Computed values

1. amorphous HfO2 with 6.7 OH/nm², reaction Hf(NEtMe)4 → HfC12H32N4(H)* (in which the surface's O-H bond parts, with what it took from the surface in brackets; Hf(NEtMe)4 = tetrakis(ethylmethylamido)hafnium) at a full inhibitor layer of butanethiol (bound by BuSH + OH* → C4H9S* + H2O; 3.3 per nm²), lateral cell area: 1.19 nm²: optB88-vdW//r²SCAN+rVV10 (remark: not checked against measurements; one patch of a glass that a learned potential made) E(adsorbed products) − E(separated reactants) -1.71 eV
2. aqueous [Ru(NH2OH)3(H2O)3]³⁺ ion, octahedral, doublet, ligand bound by 2 O on N and 1 amine N, protonated at O on N and amine N ×2; ligand, in any protonation state: hydroxylamine: B3LYP-D4/C-PCM with no outer waters O-H bond distance (most positive H) 0.973 Å, zero point energy E_ZP 554.6 kJ/mol, CN_Ru 6
3. c-[CCCH2CHCHCCH2CH]* + O* → c-[CCCH2CHCHCCHCH]* + OH* on Rh(111): rev-vdW-DF2 C-H bond length in the transition state (breaking bond) 1.46 Å, H···O distance in the TS geometry (bond making) 1.20 Å, imaginary frequency of the transition state (magnitude, rigid slab) 1510 1/cm, q_Bader(ads) at the TS -1.10 e, ZPVE correction to the forward barrier height -0.17 eV
4. elementary step SiI2N(CH3)2* + * → N(CH3)2* + SiI2* on Si-terminated TaSi2(10-12): r²SCAN+rVV10//rev-vdW-DF2 (remark: the same calculation in rev-vdW-DF2 missed its lab check) energy barrier for the surface reaction from the adsorbed initial state 0.69 eV
5. two-atom system of uncharged Ir and Pb in free space, lowest-energy electronic state found: scalar-relativistic r²SCAN excitation energy from the lowest to the next electron configuration found at 0.45 Å 0.81 eV, excitation energy from the lowest to the next electron configuration found at 0.5 Å 0.35 eV, excitation energy from the lowest to the next electron configuration found at 0.6 Å 0.64 eV, excitation energy from the lowest to the next electron configuration found at 1 Å 0.77 eV, excitation energy from the lowest to the next electron configuration found at 1.1 Å 0.42 eV, excitation energy from the lowest to the next electron configuration found at 1.2 Å 0.74 eV
6. a-SiO2/a-InGaZnO4 stack, In atom (bonded to 5 O at 2.00 to 2.34 Å; 3.4 Å from the defect's centre; 0.6 Å into the amorphous SiO2 from the interface) at an O vacancy (charge +2; 1.3 Å into the amorphous InGaZnO4 from the interface) in a stack: PBEsol ΔSCF on HSE06 geometries (remark: atoms' shifts narrowly missed their lab check; one small model of the interface; includes a wider rearrangement of the stack; atoms move off their sites) final-state relaxation contribution to the In 3d BE shift vs. the same atom with no defect -0.04 eV
7. gaseous RhHCl2: ωB97M-V//ωB97X-D3(BJ) 2S + 1 of the lowest-energy spin state 3
8. dissociation of adsorbed Al(CH3)I into adsorbed Al(CH3) and I on Mo(110): harmonic transition-state theory on rev-vdW-DF2 (remark: this method missed its lab check on barriers; an earlier saddle may be higher) 300 °C reverse rate constant per site at unit coverages, log10(k/s⁻¹) 9.9
9. breaking of the Si-O bond by H2O attack on Si(CH3)2(OH)-OSiH3 (a molecular model of low-k organosilicate) in aqueous media, extra explicit H2O: 3, medium: pure water, mechanism: associative: ωB97M-V/SMD//B3LYP-D4 (remark: this method missed its lab check) electronic energy of the reactant complex relative to the isolated reactants -33.5 kJ/mol, electronic energy of TS1 (Si–O bond formation and 2 H transfers) relative to the separated reactants 74.3 kJ/mol, electronic energy of the intermediate adduct with respect to the isolated reactants 69.5 kJ/mol, second-transition-state electronic energy ΔE measured from the isolated reactants (Si–O bond scission accompanied by 2 H transfers) 77.3 kJ/mol, electronic energy change from the isolated reactants to the product complex -21.2 kJ/mol
10. O-site Cl in free-standing SnO single layer: HSE06 (remark: the same atoms are lower as another defect; not checked against measurements) formation energy when neutral (from Cl2 gas and O2 gas) 2.72 eV
11. amorphous In-Ga-Zn oxide (In:Ga:Zn = 1:3:2), interstitial H (charge +1): r2SCAN (remark: not checked against measurements; a learned potential made the glass; without the cell's charged background, about 0.2 eV higher per unit of positive charge; with the core hole its sign may differ) site-averaged initial-state chemical shift of the O 1s binding energy (mean for O up to 4 Å from the defect, OH groups excluded, relative to their own defect-free values, 21 defect sites) 0.13 eV, ΔBE(O 1s) (initial state, with defect minus without for the same atoms, mean over non-OH O at r ≤ 4 Å from the defect, min over 21 sites) -0.02 eV, highest of 21 per-site averages of the initial-state O 1s XPS binding energy shift for non-hydroxyl oxygen within 4 Å of the defect, with respect to the same atoms in its absence 0.22 eV
12. TiN(111) bearing a full monolayer of O on the next N sites, one third of them capped with H, vs. amorphous SiO2 at 4.1 OH/nm², initial uptake of dicarbonyl(cyclopentadienyl)(ethyl)ruthenium with no inhibitor, precursor pressure at the surface 10 Pa: transition-state theory on optB88-vdW//r²SCAN+rVV10 (no better than guessing on published processes) (remark: r2SCAN+rVV10 missed its lab check on sticking probabilities; first steps on ideal surfaces, not a film's selectivity; one patch of a glass that a learned potential made; the slab has a lower form; this approach missed its lab check on selectivity; uptake on SiO2 is rough; uptake on oxidised TiN is rough) log10 of the uptake rate on oxidised TiN over that on SiO2 at 150 °C -9.9, log10 of the uptake rate on oxidised TiN over that on SiO2 at 250 °C -8.3, log10 of the uptake rate on oxidised TiN over that on SiO2 at 350 °C -7.2
13. initially bare Au(100), after adsorbing 3.0 Br per nm², 1.34 nm² cell: r²SCAN+rVV10 (remark: this method missed its lab check on level shifts) WF 5.61 eV, modification-induced work function change, ΔΦ 0.49 eV
14. gas-phase dissociation AuMe(PMe3) → Au(PMe3) + CH3: r²SCAN-D4//ωB97X-D3(BJ) (remark: not checked against measurements) bond dissociation energy at 0 K 3.05 eV
15. Co(CH2CHCH)(CO)3 adsorbed on the CO-precovered (3.8 nm⁻²), Co/Si-terminated CoSi(100) surface, simulation cell of 1.56 nm² in the surface plane: r²SCAN+rVV10//rev-vdW-DF2 (remark: the same calculation in rev-vdW-DF2 missed its lab check on clean surfaces; the slab's lower magnetic state isn't used) ΔE_f [Co(s), CH4(g), H2O(g), H2(g) reference] 7.98 eV, adsorption energy penalty vs. the clean surface (positive = weaker binding) -0.07 eV
16. fcc Cu Σ13 (320)[001] symmetric tilt grain boundary containing Ti, one segregated atom for every 0.69 nm² of boundary: r2SCAN (remark: only its sign was checked against measurements) Rice-Wang embrittlement energy per solute atom, signed negative for embrittlers and positive for cohesion enhancers, solute at its lowest-energy site on either fracture surface 0.30 eV, Δ(2γ_int), solute at its most stable site on either fracture surface 0.07 J/m²